tetragonal La$_{3}$AuIn$_{2}$ (space group No. 123) by DFT (r2SCAN) → energy of formation -0.70 eV per atom
trigonal Cd$_{2}$ZnSeTe$_{2}$ (space group No. 156) by EV93 → hole mass (harmonic mean over directions) 0.274 m_e
rhombohedral Mo$_{2}$Cr$_{3}$Fe (space group No. 166) by hybrid DFT (HSE06) → calculated band gap 0.00 eV
Cu3Al (space group I4/mmm) by PET-OMAD-S (machine-learned potential) → volume 11.9 Å³ per atom
rhombohedral Co$_{4}$P$_{4}$SeS$_{3}$ (space group No. 146), -1.2% biaxial strain in the (10-10) plane by DFT (r2SCAN) → lowest optical phonon at the zone centre (negative if imaginary) 188.0 cm⁻¹, mean electronic relative permittivity 17.46, long-wavelength refractive index (mean over directions) 4.178
rhombohedral LaF$_{2}$I (space group No. 166) by CHGNet 0.3.0+D3(BJ) (machine-learned potential) → lowest optical phonon at the zone centre (negative if imaginary) 31.55 cm⁻¹
CdAlIr4Sr4Si2 (space group I4mm) by DFT (r2SCAN) → energy of formation -0.62 eV per atom
orthorhombic TiAuZnAl (space group No. 47) by SG4 → energy of formation -0.41 eV per atom
ZnAlB4 (space group P6/mmm) by TM → volume 8.6 Å³ per atom
monoclinic Ba$_{2}$CaMgZn$_{2}$Se$_{6}$ (space group No. 12) by hybrid DFT (HSE06) → calculated band gap 2.81 eV
Na3Tl2Br5 (space group C2/m) by DFT (r2SCAN) → volume 31.2 Å³ per atom
rhombohedral ordered Zn$_{0.75}$Hg$_{0.25}$Te (space group No. 160) by hybrid DFT (HSE06) → calculated band gap 1.22 eV
tetragonal CaMgSn (space group No. 129) by DFT-PBEsol → bulk modulus 42 GPa
hexagonal YHfPt$_{4}$Si$_{2}$ (space group No. 187) by DFT-PBEsol → resistivity at 300 K 12.0 μΩ cm
trigonal ordered Al$_{0.5}$Ga$_{0.5}$N (space group No. 156), 3 + 3 superlattice by AM05 → calculated band gap 2.68 eV
orthorhombic iron monoaluminide (FeAl) (space group No. 74) by r2SCAN+SOC → net moment 1.09 μB per atom
orthorhombic lutetium orthovanadate (LuVO$_{4}$) (space group No. 63) by DFT (r2SCAN) → energy relative to the I41/amd structure 77.29 meV/atom
hexagonal SrNiCuSi (space group No. 187) by SCAN+rVV10 → density of states within about 0.2 eV of the Fermi level 0.441 states/eV per atom
B3 beryllium selenide, -1.2% biaxial strain in the (111) plane by hybrid DFT (HSE06) → calculated smallest direct gap 5.530 eV, energy relative to the unstrained cell 3.206 meV/atom, mean in-plane stress, positive in tension -2.480 GPa [experimental value: unstrained BeSe (zincblende, F-43m): smallest direct gap = 5.5 eV (direct gap at zone centre)]
Ta3NbRe2 (space group P4/mmm) by SevenNet-0 (machine-learned potential) → elastic constant C44 39.26 GPa, Poisson's ratio (Hill average) 0.433, longitudinal speed of sound in a polycrystal 4.136 km/s, transverse speed of sound in a polycrystal 1.423 km/s, elastic Debye temperature 186.8 K
tetragonal dihafnium nitride (Hf$_{2}$N) (space group No. 141) by MS2 → density of states within about 0.2 eV of the Fermi level 0.426 states/eV per atom
tetragonal ZrTa$_{3}$Cr$_{8}$ (space group No. 115) by PET-OMat-S (machine-learned potential) → energy of formation -0.11 eV per atom
hexagonal CePdAs (space group No. 194) by PET-OMat-S (machine-learned potential) → energy of formation -1.12 eV per atom
tetragonal Pt$_{4}$Ag$_{3}$ (space group No. 139) by HISS → density of states within about 0.2 eV of the Fermi level 0.402 states/eV per atom